DFT results

Formula & Symmetry & Case & Functional & E$_{form}$ [eV per atom] \\
\hline
Ni$_6$BeP$_2$ & P-62m, #189 & - & r²SCAN & -0.46 \\
Mg$_5$SeS$_4$ & I4/m, #87 & - & r2SCANh & -1.66 \\
Ba$_2$SbTe & P2$_1$/c, #14 & spin polarization neglected & r²SCAN & -1.59 \\
NaMoSi$_2$O$_6$ & P-1, #2 & - & r²SCAN & -2.60 \\